Relaxed structures from a DFT study of interstitial F at the 90° Shockley partial in Ge (Fd-3m)

They can include metastable forms and reference structures, such as a clean host or a free molecule. Learned potentials proposed many of the starting structures, and made any amorphous part.

The defect in the dipole's cell (FGe576, charge -1), relaxed in r2SCAN:
577
Lattice="19.6666 -19.7399 -0.006 21.9507 19.7399 -0.0039 0 0 16.0607" pbc="T T T"
Ge 17.176 -13.577 0.028
Ge 24.108 -13.555 0.039
Ge 19.489 -12.747 0.029
Ge 26.372 -12.68 0.037
Ge 12.447 -10.309 0.02
Ge 19.456 -10.286 -0.006
Ge 26.341 -10.245 -0.003
Ge 7.8 -6.951 0.041
Ge 10.132 -6.049 0.04
Ge 37.402 0.409 0.032
Ge 34.386 6.919 0.016
Ge 27.408 9.455 0
Ge 29.749 10.286 0.017
Ge 15.836 12.721 0.009
Ge 22.721 12.736 0.018
Ge 25.032 13.562 0.032
Ge 18.062 15.959 0.003
Ge 20.314 16.845 0.045
Ge 21.943 -16.858 0.077
Ge 17.271 -16.037 0.063
Ge 10.124 -3.524 0.065
Ge 5.289 -2.87 0.096
Ge 39.727 -0.426 0.076
Ge 36.91 2.845 0.055
Ge 9.038 3.034 0.117
Ge 4.543 3.731 0.091
Ge 24.936 16.023 0.065
Ge 4.959 -0.409 0.247
Ge 2.611 0.422 0.163
Ge 9.493 0.655 0.539
Ge 11.863 0.671 1.497
Ge 16.433 -0.419 1.786
Ge 20.754 -3.715 1.934
Ge 27.608 -3.704 1.95
Ge 13.726 -3.637 1.903
Ge 16.126 -2.87 1.909
Ge 23.082 -2.87 1.94
Ge 23.321 -0.411 1.907
Ge 29.973 -0.425 1.912
Ge 18.787 0.409 1.865
Ge 25.652 0.428 1.906
Ge 19.086 2.862 1.913
Ge 26.028 2.872 1.95
Ge 12.303 3.054 1.872
Ge 21.418 3.701 1.934
Ge 14.616 3.758 1.892
Ge 14.674 6.199 1.933
Ge 10.123 7.117 1.95
Ge 20.663 -13.566 2.039
Ge 15.935 -12.82 2.025
Ge 22.956 -12.729 2.04
Ge 15.937 -10.327 1.999
Ge 22.918 -10.273 2.004
Ge 29.781 -10.206 1.956
Ge 18.272 -9.489 1.995
Ge 11.281 -9.438 2.027
Ge 25.208 -9.421 2
Ge 32.104 -7.069 1.964
Ge 18.315 -7.016 1.962
Ge 25.229 -6.974 1.973
Ge 11.301 -6.925 2.035
Ge 20.645 -6.18 1.963
Ge 27.529 -6.151 1.96
Ge 34.361 -6.157 2.001
Ge 13.658 -6.125 1.957
Ge 34.296 -3.691 2.025
Ge 36.625 -3.023 2.035
Ge 29.911 -2.912 1.958
Ge 32.31 0.325 2.041
Ge 33.062 2.712 2.021
Ge 35.537 3.489 2.039
Ge 28.427 3.65 1.961
Ge 35.543 6.023 2.027
Ge 28.52 6.129 1.987
Ge 21.537 6.162 1.96
Ge 30.886 6.91 2.015
Ge 16.976 7 1.951
Ge 23.866 6.992 1.974
Ge 16.999 9.446 1.979
Ge 30.91 9.42 2.024
Ge 23.907 9.456 1.998
Ge 12.442 10.255 1.962
Ge 19.297 10.272 1.991
Ge 26.236 10.278 2.011
Ge 19.267 12.724 2.017
Ge 26.218 12.749 2.037
Ge 21.559 13.558 2.03
Ge 18.483 -16.861 2.066
Ge 20.773 -16.023 2.075
Ge 6.592 -6.149 2.054
Ge 6.519 -3.674 2.09
Ge 8.835 -2.771 2.11
Ge 36.583 -0.592 2.086
F 34.829 -0.204 2.088
Ge 40.773 0.416 2.117
Ge 5.694 2.898 2.108
Ge 7.912 3.834 2.112
Ge 7.854 6.267 2.055
Ge 21.462 16.014 2.059
Ge 23.75 16.849 2.079
Ge 1.5 -0.425 2.159
Ge 6.07 0.446 2.276
Ge 8.444 -0.326 2.474
Ge 12.925 -0.313 3.583
Ge 15.319 0.423 3.768
Ge 30.939 -3.901 3.946
Ge 17.271 -3.71 3.925
Ge 19.628 -2.884 3.938
Ge 12.559 -2.765 3.901
Ge 19.894 -0.426 3.889
Ge 26.659 -0.42 3.95
Ge 22.235 0.422 3.924
Ge 28.961 0.364 3.948
Ge 15.661 2.871 3.894
Ge 22.541 2.876 3.946
Ge 17.979 3.694 3.923
Ge 11.255 3.94 3.904
Ge 11.26 6.343 3.945
Ge 13.575 7.043 3.947
Ge 17.167 -13.583 4.034
Ge 19.482 -12.753 4.036
Ge 12.444 -10.312 4.028
Ge 19.451 -10.291 4.006
Ge 26.339 -10.249 4.009
Ge 14.781 -9.471 4.002
Ge 21.762 -9.457 4.005
Ge 28.627 -9.432 3.967
Ge 14.817 -6.982 3.968
Ge 21.79 -6.998 3.976
Ge 28.626 -7.015 3.961
Ge 30.939 -6.304 3.951
Ge 17.168 -6.178 3.964
Ge 24.097 -6.156 3.977
Ge 24.19 -3.702 3.954
Ge 26.499 -2.877 3.954
Ge 29.528 2.789 4.002
Ge 36.893 2.836 4.043
Ge 24.897 3.707 3.964
Ge 18.086 6.153 3.955
Ge 25.016 6.172 3.984
Ge 34.38 6.913 4.033
Ge 20.4 6.984 3.971
Ge 27.368 6.978 4
Ge 20.438 9.443 3.996
Ge 13.578 9.462 3.969
Ge 27.407 9.458 4.019
Ge 15.864 10.285 3.98
Ge 22.748 10.274 4.01
Ge 29.749 10.285 4.035
Ge 15.832 12.727 4.003
Ge 22.723 12.735 4.035
Ge 18.125 13.526 4.043
Ge 25.033 13.56 4.049
Ge 21.944 -16.859 4.088
Ge 17.259 -16.045 4.051
Ge 24.107 -13.557 4.052
Ge 26.372 -12.683 4.05
Ge 7.801 -6.951 4.057
Ge 10.132 -6.049 4.055
Ge 10.124 -3.525 4.08
Ge 33.155 -2.973 4.078
Ge 5.291 -2.872 4.109
Ge 39.677 -0.429 4.137
Ge 9.039 3.033 4.132
Ge 31.983 3.538 4.077
Ge 4.544 3.731 4.104
Ge 32.031 6.051 4.052
Ge 18.05 15.964 4.084
Ge 24.939 16.021 4.081
Ge 20.305 16.846 4.075
Ge 2.618 0.422 4.168
Ge 37.321 0.394 4.182
Ge 4.965 -0.41 4.255
Ge 32.558 -0.619 4.394
Ge 9.494 0.655 4.554
Ge 11.861 0.672 5.512
Ge 30.312 -0.659 5.677
Ge 16.434 -0.419 5.805
Ge 13.726 -3.637 5.918
Ge 29.879 -3.043 5.944
Ge 16.126 -2.87 5.926
Ge 18.789 0.408 5.889
Ge 19.086 2.861 5.931
Ge 12.302 3.054 5.887
Ge 14.613 3.759 5.909
Ge 13.663 -13.602 6.046
Ge 20.66 -13.566 6.049
Ge 15.989 -12.758 6.039
Ge 15.966 -10.285 6.014
Ge 22.913 -10.279 6.017
Ge 29.774 -10.211 5.972
Ge 18.294 -9.463 6.01
Ge 11.284 -9.438 6.041
Ge 25.203 -9.434 6.013
Ge 32.081 -7.07 5.969
Ge 18.328 -6.998 5.978
Ge 25.222 -6.991 5.986
Ge 11.303 -6.926 6.049
Ge 20.656 -6.169 5.981
Ge 27.52 -6.185 5.97
Ge 34.358 -6.238 6.018
Ge 13.66 -6.125 5.971
Ge 27.572 -3.751 5.96
Ge 20.762 -3.707 5.954
Ge 23.092 -2.865 5.965
Ge 23.324 -0.408 5.952
Ge 25.652 0.432 5.976
Ge 26.027 2.877 5.982
Ge 21.418 3.701 5.957
Ge 28.422 3.667 6.011
Ge 28.517 6.14 6.017
Ge 14.673 6.2 5.95
Ge 21.536 6.162 5.979
Ge 16.972 7.004 5.961
Ge 23.866 6.992 5.996
Ge 10.119 7.113 5.965
Ge 30.909 9.432 6.049
Ge 16.996 9.452 5.985
Ge 23.907 9.456 6.017
Ge 12.43 10.254 5.973
Ge 19.298 10.264 6.009
Ge 26.237 10.276 6.032
Ge 19.272 12.712 6.042
Ge 21.56 13.558 6.045
Ge 18.476 -16.858 6.068
Ge 20.767 -16.022 6.081
Ge 22.953 -12.733 6.051
Ge 6.593 -6.149 6.07
Ge 34.305 -3.809 6.052
Ge 6.518 -3.673 6.105
Ge 36.538 -2.911 6.064
Ge 8.835 -2.771 6.125
Ge 40.803 0.425 6.123
Ge 33.359 2.792 6.065
Ge 5.692 2.897 6.122
Ge 35.691 3.663 6.055
Ge 7.911 3.833 6.127
Ge 7.85 6.264 6.07
Ge 30.881 6.929 6.054
Ge 26.219 12.748 6.055
Ge 21.468 16.014 6.076
Ge 23.754 16.851 6.093
Ge 36.153 -0.461 6.163
Ge 1.519 -0.423 6.164
Ge 33.759 0.343 6.275
Ge 6.068 0.446 6.289
Ge 8.442 -0.325 6.488
Ge 12.921 -0.313 7.597
Ge 29.338 0.291 7.822
Ge 15.313 0.424 7.782
Ge 17.275 -3.704 7.942
Ge 12.558 -2.765 7.916
Ge 19.899 -0.423 7.916
Ge 26.903 -0.41 7.896
Ge 15.657 2.872 7.909
Ge 17.974 3.697 7.936
Ge 11.253 3.94 7.92
Ge 12.454 -10.293 8.047
Ge 19.464 -10.277 8.022
Ge 26.341 -10.246 8.025
Ge 14.792 -9.457 8.019
Ge 21.774 -9.446 8.021
Ge 28.629 -9.427 7.985
Ge 14.822 -6.972 7.985
Ge 21.807 -6.985 7.992
Ge 28.633 -7.007 7.982
Ge 30.949 -6.298 7.976
Ge 17.174 -6.171 7.981
Ge 24.117 -6.144 7.992
Ge 30.957 -3.896 7.966
Ge 24.223 -3.686 7.971
Ge 19.633 -2.879 7.957
Ge 26.542 -2.854 7.966
Ge 22.244 0.421 7.961
Ge 29.645 2.764 7.968
Ge 22.545 2.875 7.969
Ge 24.902 3.706 7.994
Ge 18.082 6.157 7.966
Ge 25.016 6.171 8.007
Ge 11.258 6.343 7.961
Ge 13.572 7.048 7.962
Ge 20.396 6.984 7.987
Ge 27.37 6.974 8.029
Ge 20.436 9.441 8.014
Ge 13.574 9.469 7.983
Ge 27.409 9.457 8.042
Ge 15.87 10.267 8
Ge 22.745 10.277 8.024
Ge 15.84 12.699 8.025
Ge 22.722 12.737 8.05
Ge 18.115 13.553 8.039
Ge 21.939 -16.857 8.099
Ge 17.295 -16.025 8.074
Ge 17.189 -13.563 8.051
Ge 24.106 -13.555 8.066
Ge 19.499 -12.738 8.053
Ge 26.372 -12.681 8.066
Ge 7.8 -6.946 8.075
Ge 10.133 -6.049 8.069
Ge 10.124 -3.525 8.094
Ge 33.199 -3.011 8.075
Ge 5.292 -2.869 8.124
Ge 39.685 -0.422 8.108
Ge 37.347 0.415 8.103
Ge 36.942 2.87 8.067
Ge 9.036 3.034 8.148
Ge 32.09 3.529 8.062
Ge 4.541 3.732 8.116
Ge 32.072 6.048 8.055
Ge 34.409 6.943 8.052
Ge 29.748 10.293 8.056
Ge 25.032 13.564 8.063
Ge 18.03 16.004 8.068
Ge 24.939 16.025 8.096
Ge 20.298 16.852 8.078
Ge 2.62 0.425 8.182
Ge 4.965 -0.407 8.27
Ge 32.796 -0.617 8.403
Ge 9.492 0.656 8.57
Ge 11.859 0.671 9.527
Ge 30.523 -0.611 9.793
Ge 16.424 -0.417 9.819
Ge 13.725 -3.634 9.934
Ge 16.124 -2.868 9.941
Ge 23.429 -0.41 9.939
Ge 18.774 0.414 9.9
Ge 25.815 0.403 9.949
Ge 19.078 2.866 9.945
Ge 12.3 3.053 9.903
Ge 14.611 3.762 9.924
Ge 15.977 -10.271 10.03
Ge 22.924 -10.268 10.033
Ge 29.775 -10.21 9.989
Ge 18.304 -9.453 10.026
Ge 25.214 -9.418 10.03
Ge 32.084 -7.065 9.996
Ge 18.337 -6.988 9.993
Ge 25.242 -6.971 10.004
Ge 20.667 -6.161 9.995
Ge 34.37 -6.249 10.032
Ge 13.661 -6.121 9.988
Ge 27.542 -6.148 9.99
Ge 20.778 -3.7 9.966
Ge 27.621 -3.702 9.982
Ge 29.948 -2.991 9.974
Ge 23.114 -2.859 9.976
Ge 26.08 2.859 9.981
Ge 28.492 3.606 10
Ge 21.411 3.703 9.969
Ge 28.546 6.1 10.02
Ge 14.67 6.203 9.966
Ge 21.532 6.162 9.992
Ge 16.974 6.997 9.979
Ge 23.859 6.997 10.008
Ge 10.118 7.114 9.982
Ge 16.999 9.44 10.005
Ge 23.905 9.46 10.03
Ge 12.43 10.258 9.994
Ge 19.293 10.275 10.019
Ge 26.232 10.285 10.044
Ge 19.263 12.728 10.043
Ge 18.491 -16.853 10.09
Ge 20.779 -16.017 10.101
Ge 13.686 -13.584 10.064
Ge 20.669 -13.56 10.068
Ge 16.007 -12.742 10.056
Ge 22.96 -12.725 10.069
Ge 11.288 -9.431 10.058
Ge 11.303 -6.921 10.066
Ge 6.591 -6.142 10.084
Ge 34.32 -3.827 10.067
Ge 6.518 -3.669 10.12
Ge 36.551 -2.905 10.068
Ge 8.835 -2.77 10.14
Ge 36.319 -0.437 10.132
Ge 40.791 0.425 10.12
Ge 33.417 2.774 10.071
Ge 5.687 2.899 10.138
Ge 35.721 3.685 10.072
Ge 7.907 3.833 10.142
Ge 7.849 6.265 10.086
Ge 30.902 6.918 10.055
Ge 30.917 9.427 10.058
Ge 26.218 12.755 10.068
Ge 21.556 13.562 10.057
Ge 21.462 16.018 10.084
Ge 23.75 16.853 10.105
Ge 1.51 -0.42 10.172
Ge 34.003 0.354 10.244
Ge 6.069 0.447 10.305
Ge 8.443 -0.325 10.504
Ge 12.917 -0.312 11.615
Ge 15.309 0.424 11.798
Ge 12.557 -2.765 11.933
Ge 19.913 -0.421 11.902
Ge 22.266 0.419 11.925
Ge 15.656 2.872 11.924
Ge 11.253 3.94 11.935
Ge 19.468 -10.274 12.038
Ge 26.345 -10.24 12.042
Ge 14.796 -9.453 12.034
Ge 21.778 -9.442 12.037
Ge 28.633 -9.417 12
Ge 14.825 -6.969 12
Ge 21.812 -6.982 12.007
Ge 28.642 -6.994 11.999
Ge 30.954 -6.268 12.002
Ge 17.177 -6.168 11.994
Ge 24.122 -6.138 12.008
Ge 30.996 -3.86 12.003
Ge 17.278 -3.702 11.954
Ge 24.237 -3.68 11.985
Ge 19.637 -2.876 11.965
Ge 26.551 -2.828 11.985
Ge 26.965 -0.391 11.968
Ge 29.471 0.258 11.981
Ge 29.671 2.752 12.012
Ge 22.551 2.874 11.966
Ge 17.973 3.698 11.954
Ge 24.91 3.702 11.975
Ge 18.081 6.158 11.988
Ge 25.019 6.168 12.005
Ge 11.257 6.343 11.977
Ge 13.571 7.05 11.979
Ge 20.396 6.985 11.999
Ge 27.372 6.972 12.014
Ge 20.436 9.442 12.021
Ge 13.573 9.471 12.002
Ge 27.41 9.455 12.042
Ge 15.872 10.26 12.016
Ge 22.745 10.278 12.038
Ge 15.847 12.689 12.04
Ge 21.94 -16.855 12.122
Ge 17.302 -16.022 12.095
Ge 17.194 -13.56 12.069
Ge 24.108 -13.552 12.084
Ge 19.503 -12.735 12.071
Ge 26.374 -12.676 12.082
Ge 12.459 -10.289 12.063
Ge 7.799 -6.944 12.085
Ge 10.133 -6.049 12.086
Ge 10.123 -3.524 12.111
Ge 33.238 -2.959 12.064
Ge 5.291 -2.868 12.138
Ge 32.775 -0.549 12.145
Ge 39.721 -0.419 12.135
Ge 37.399 0.416 12.131
Ge 36.952 2.869 12.087
Ge 32.104 3.528 12.055
Ge 4.541 3.734 12.136
Ge 32.084 6.046 12.058
Ge 34.416 6.949 12.065
Ge 29.747 10.295 12.059
Ge 22.722 12.738 12.061
Ge 18.119 13.552 12.052
Ge 25.032 13.565 12.077
Ge 18.035 16.002 12.075
Ge 24.939 16.026 12.108
Ge 20.303 16.853 12.094
Ge 2.618 0.426 12.191
Ge 9.035 3.034 12.162
Ge 4.963 -0.407 12.283
Ge 9.488 0.656 12.588
Ge 11.856 0.672 13.546
Ge 16.436 -0.418 13.827
Ge 13.727 -3.636 13.949
Ge 23.359 -0.407 13.94
Ge 18.793 0.41 13.902
Ge 25.702 0.421 13.914
Ge 12.3 3.054 13.918
Ge 14.612 3.759 13.939
Ge 15.974 -10.276 14.046
Ge 29.775 -10.208 14.004
Ge 18.301 -9.457 14.041
Ge 25.211 -9.422 14.047
Ge 32.081 -7.055 14.017
Ge 18.333 -6.992 14.007
Ge 25.237 -6.976 14.02
Ge 34.372 -6.255 14.041
Ge 20.662 -6.164 14.008
Ge 27.536 -6.155 14.008
Ge 13.66 -6.123 14.003
Ge 34.324 -3.837 14.049
Ge 20.771 -3.703 13.978
Ge 27.606 -3.714 13.993
Ge 29.926 -3.006 14.016
Ge 16.126 -2.869 13.953
Ge 23.103 -2.861 13.983
Ge 33.997 0.375 14.042
Ge 19.087 2.863 13.956
Ge 26.045 2.869 13.981
Ge 21.42 3.702 13.974
Ge 28.442 3.651 13.975
Ge 28.525 6.129 14.018
Ge 14.672 6.2 13.979
Ge 21.537 6.163 14.003
Ge 30.884 6.934 14.041
Ge 16.972 7.004 14
Ge 23.867 6.991 14.016
Ge 10.119 7.116 13.997
Ge 16.996 9.45 14.029
Ge 23.907 9.456 14.042
Ge 12.428 10.265 14.012
Ge 19.298 10.264 14.03
Ge 19.273 12.712 14.047
Ge 18.481 -16.856 14.117
Ge 20.771 -16.019 14.125
Ge 13.681 -13.587 14.08
Ge 20.664 -13.562 14.087
Ge 16.002 -12.747 14.073
Ge 22.957 -12.727 14.087
Ge 22.92 -10.271 14.05
Ge 11.286 -9.436 14.073
Ge 11.304 -6.924 14.082
Ge 6.591 -6.147 14.1
Ge 6.516 -3.672 14.136
Ge 36.553 -2.924 14.08
Ge 30.531 -0.637 14.131
Ge 36.299 -0.461 14.114
Ge 40.821 0.428 14.14
Ge 33.404 2.791 14.069
Ge 35.716 3.683 14.088
Ge 7.85 6.266 14.101
Ge 30.91 9.436 14.061
Ge 26.236 10.276 14.054
Ge 26.217 12.749 14.081
Ge 21.561 13.559 14.071
Ge 21.47 16.015 14.094
Ge 23.756 16.853 14.119
Ge 8.832 -2.771 14.157
Ge 1.53 -0.42 14.193
Ge 5.691 2.898 14.154
Ge 7.91 3.833 14.158
Ge 6.06 0.446 14.323
Ge 8.436 -0.326 14.521
Ge 12.925 -0.313 15.627
Ge 32.666 -0.622 15.787
Ge 15.32 0.423 15.81
Ge 12.559 -2.765 15.947
Ge 19.896 -0.425 15.924
Ge 26.735 -0.409 15.945
Ge 22.238 0.422 15.946
Ge 29.07 0.352 15.868
Ge 15.661 2.871 15.937
Ge 14.783 -9.468 16.049
Ge 28.629 -9.425 16.016
Ge 14.818 -6.98 16.016
Ge 21.797 -6.992 16.022
Ge 28.631 -7.005 16.017
Ge 30.943 -6.29 16.036
Ge 17.169 -6.177 16.009
Ge 24.106 -6.149 16.022
Ge 30.949 -3.884 16.036
Ge 17.272 -3.708 15.969
Ge 24.207 -3.694 16
Ge 33.186 -2.991 16.02
Ge 19.629 -2.882 15.979
Ge 26.519 -2.863 15.997
Ge 29.553 2.79 15.991
Ge 22.545 2.875 15.984
Ge 31.998 3.549 16.014
Ge 17.979 3.695 15.966
Ge 24.902 3.704 15.993
Ge 11.255 3.941 15.951
Ge 32.038 6.058 16.044
Ge 18.086 6.154 16.001
Ge 25.018 6.169 16.024
Ge 11.26 6.344 15.991
Ge 13.575 7.046 15.992
Ge 20.399 6.985 16.014
Ge 27.371 6.973 16.034
Ge 20.437 9.444 16.04
Ge 13.577 9.466 16.012
Ge 15.866 10.282 16.042
Ge 21.767 -9.452 16.053
Ge 22.748 10.275 16.053
Ge 18.13 13.522 16.054
